DFT results

formula; symmetry; system; method; remark; lowest zone-center optical phonon frequency (negative if imaginary) [cm⁻¹]
Nb2W5; R-3m; -; HSE12s; doubtful: differences from other cells or methods may come from unequal k-meshes, smearings or other settings; 146.7
Ge4Sn; Imma; +2.4% biaxial strain parallel to (100); PET-OMat-S (machine-learned potential); -; 45.82